Simulation summary

Formula & Space group & Method & Remark & Enthalpy of formation [eV/atom] \\
\hline
ErCr₄Tl₈ & I4/mmm & GGA-PBE & - & 0.41 \\
Ir₂CoNiSi₄ & Pm & MACE-MPA-0 (machine-learned potential) & - & -0.61 \\
Ti2S3Se & P3m1 & PBE+D3(BJ) & - & -1.21 \\
GaAlPBi & Pmm2 & PET-MAD-S 1.6 (machine-learned potential) & - & -0.20 \\
Li₂Cu₂TiS₄ & I4̄2m & GGA-PBEsol & doubtful: it includes the strain energy of another functional's geometry & -0.92 \\
Ge₂N₂O & Imm2 & GGA-PBE & doubtful: it includes the strain energy of another functional's geometry & -0.45 \\
Ge2HfSnO6 & P4/mmm & DFT-LDA & doubtful: it includes the strain energy of another functional's geometry & -1.84 \\
PbSi₃C₂Ge₂ & P3m1 & revPBE+D3(BJ) & - & 0.57 \\